Simulation summary

Calculations on a Si-on-N substitution (next to 3 Al and 1 Sc) in rhombohedral ScAlN2 (R3m, #160) (sublattice concentration 1/14) with WC yield a total spin magnetic moment of the cell of 1 μB and a highest spin magnetic moment among all atomic sites of 0.573 μB.
With GGA-PBEsol, we obtain for a Sb-on-Hg substitution in tetragonal K2HgO2 (I4/mmm, #139) (sublattice concentration 1/5) a total spin magnetic moment of the cell of 1 μB and a highest spin magnetic moment among all atomic sites of 0.179 μB.